r2SCAN with spin–orbit coupling gives BaPdSb2 (Cmcm) (r2SCAN structure, axes a < c < b) (remark: without dispersion, so weakly bound layers or chains may lie too far apart) an average Fermi velocity of 6.62 ×10⁵ m/s.

ωB97M-V//ωB97X-D3(BJ) gives the reactant complex of the gas-phase reaction MoH2Cp2 + Si(OH)(OSiH3)3 → MoH(OSi(OSiH3)3)Cp2 + H2 (singlet; second reactant: a molecular model of a lone silanol; surface modeled: silica) (remark: not checked against measurements) a H − H(separated reactants) at 298 K of -49.5 kJ/mol.

r2SCAN gives Ti-doped t-ZrO$_2$ (P42/nmc, 6.25% Ti on cation sites) (in-plane lattice fixed to the polar phase's (111) plane at +2% biaxial strain, most stable orientation of this phase, one Zr$_{30}$Ti$_2$O$_{64}$ special quasirandom structure) (remark: not checked against measurements; the tetragonal cell is distorted, and is tetragonal only on average) a ⟨ε$_∞$⟩ of 5.08.

LDA predicts that anatase TiO$_2$ co-doped with 2 Y substituting for Ti and 2 interstitial Li per 8 formula units (energetically most favorable arrangement found, stress-free (P-1), referred to the ideal anatase cell with a ≤ b) (remark: the same calculation in PBEsol on the r2SCAN+rVV10 structure missed its lab check; the anatase cell is partly reconstructed) has an optical dielectric constant ε$_{opt}$ (E ∥ a) of 5.97, an ε^∞_bb of 5.52 and a high-frequency dielectric constant along c of 5.39.

r2SCAN+rVV10 gives an isolated slab with 8 metal-atom layers built from bulk ferroelectric Pca21 Hf$_{0.5}$Zr$_{0.5}$O$_2$ in the (011) orientation (1 HF adsorbed for every 37 Å² of each face, alternately stacked Hf and Zr planes, polar direction parallel to c) (remark: not checked against measurements; it may have no barrier to the lower form; only metastable) a mean bond length of F bound to 1 cation (at the polarization's positive face) of 1.92 Å, a mean Bader charge of F bound to 1 cation (at the polarization's positive face) of -0.71 e, a ⟨M–O⟩ bond length of 3-coordinated O at the positive polar (P⁺) termination of 2.11 angstrom, an average Bader charge on O atoms bonded to 3 cations at the positively polarized surface of -1.30 e, an average cation–OH bond length for 2-fold coordinated OH on the positive polar surface of 2.22 angstrom and a mean net charge from Bader analysis of OH with 2 cation neighbours on the polarisation's positive face of -0.71 e.

rev-vdW-DF2 gives BF$_3$ adsorbed on the Mo(321) surface a minimum bond length from adsorbed-species fluorine to surface molybdenum of 2.30 angstrom, a minimum bond length from adsorbed-species boron to surface molybdenum of 2.42 angstrom and a r$_{max}$(F–B), adsorbate-internal bonds of 1.44 angstrom.

PBE0-D3(BJ)/SMD//B3LYP-D4 gives the aqueous cleavage of the Si-Si bond of SiH(OSiH3)2-SiH3 (a cluster model of silicon's native oxide) by HF (with 3 extra explicit water molecules and 1 M etchant, via an associative route) (remark: this method missed its lab check; the change with temperature is unreliable) a log₁₀(k$_{TST}$/s⁻¹) per bond (80 °C, [etchant] = 1 M) of -2.2.

r2SCAN gives Cu on Ta's site in amorphous TaN (mean over sites) (remark: not checked against measurements; a learned potential made the glass; some hops differ from the host atom's; only 1 site gave a value; sites were chosen for an easy hop of the host's atom) a dopant–vacancy pair binding energy, adjacent Ta vacancy, positive if attractive of 0.13 eV.

r2SCAN predicts that a Ga atom (bonded to 4 O; 3.47 Å from the defect) at interstitial H (charge +1; as a hydroxyl; nearest metals Zn at 2.4 Å, Ga at 2.5 Å, Ga at 2.6 Å, In at 2.8 Å and In at 3.0 Å) in InGaZnO$_4$ in a low-density amorphous state at 4.75 g/cm³ (remark: not checked against measurements; a learned potential made the glass; includes a lasting rearrangement of the glass; without the cell's charged background, about 0.2 eV higher per unit of positive charge; with the core hole its sign may differ) has a Ga 1s binding energy shift in the initial-state approximation, relative to the Ga mean in the pristine film of 0.11 eV and a ΔE$_B$(Ga 1s, initial state) with respect to the same site in the defect-free cell of 0.13 eV.

PBEsol ΔSCF on r2SCAN+rVV10 geometries gives a Hf atom (in Cl2Hf; bonded to 2 Cl, and to 3 O of the surface) of the adsorbed product of the step HfCl3* → HfCl2* + Cl* (earlier: HfCl4 dissociates at its bond to Cl) on bare monoclinic HfO2(-111) (coverage 0.76 per nm²) (remark: not checked against measurements; the product may have lower forms; less sure for a transition metal in a compound) a hafnium 4f7/2 core-electron binding energy shift (ΔCEBE) from Hf bonded to 4 Cl in gaseous HfCl$_4$ of -2.53 eV.

HSE06 on r2SCAN geometries predicts that a Ga atom (neighbours O at 1.84, 1.88, 1.89, 2.00 and 2.24 Å; nearest metal Ga at 2.92 Å; 2.05 Å from the defect) at an O vacancy (charge +1; the missing O was bonded to 2 In and 2 Ga; nearest metals Ga at 2.1 Å, In at 2.2 Å, In at 2.2 Å, Ga at 2.6 Å and Ga at 3.1 Å) in non-crystalline In-Ga oxide of metal composition In:Ga = 1:5 (remark: a learned potential made the glass; this form is never the stable one in HSE06) has a l = 0 component of the spin population in the atom's PAW augmentation sphere of 0.005 electrons, a p-orbital spin population in the atom's PAW sphere of 0.005 electrons and an atomic d spin population ρ$_d$ within the PAW radius of 0.007 electrons.

ωB97M(2) with measured sublimation enthalpies predicts that the reaction Ru(tmm)(CO)3(g) + H2(g) → Ru(s) + 2 C2H4(g) + 3 CO(g) (tmm: trimethylenemethane) (remark: the same calculation in ωB97M-V missed its lab check) has a ΔH$_{rxn}$(298 K) of 2.12 eV.

rev-vdW-DF2 gives the reaction HCHO* → HCO* + H* on Al/Sc-terminated Al3Sc(111) (remark: not checked against measurements) a reaction energy E$_{rxn}$, non-interacting separate adsorbates of 0.38 eV.

r2SCAN gives a Zn atom (bonded to 4 O; 3.85 Å from the defect) at an O vacancy holding two H (charge 0; as two H on metals; the missing O was bonded to 1 In, 1 Ga and 1 Zn; nearest metals Ga at 2.2 Å, Zn at 2.2 Å, In at 2.3 Å, Zn at 3.3 Å and Zn at 3.5 Å) in amorphous phase of In-Ga-Zn-O with 1:3:6 cation stoichiometry (remark: not checked against measurements; a learned potential made the glass; with the core hole its sign may differ) a Zn 1s binding energy shift in the initial-state approximation, relative to the Zn mean in the pristine film of -0.08 eV and a ΔE$_B$(Zn 1s, initial state) with respect to the same site in the defect-free cell of -0.11 eV.

rev-vdW-DF2 predicts that Al(N(CH3)2) adsorbed on Al-terminated γ-TiAl(110) has a net Bader charge of the adsorbate of -0.71 e, a work function change upon adsorption at one adsorbate per 1.37 nm² of -0.56 eV and a maximum harmonic vibrational wavenumber of the adsorbate of 2989 cm⁻¹.

optB86b-vdW on r2SCAN geometries gives Mo dissolved in tantalum nitride (P-6m2) (element-rich limits at μ$_i$ = μ$_i$(pure element) or where a vacancy formation energy reaches zero, other compounds neglected) (remark: not checked against measurements; a lower, disordered structure isn't counted; this route is in doubt) an equilibrium E$_a$ for interstitial diffusion from the ground-state site, Ta-rich of 13.88 eV and an equilibrium E$_a$ for interstitial diffusion from the ground-state site, N-rich of 16.55 eV.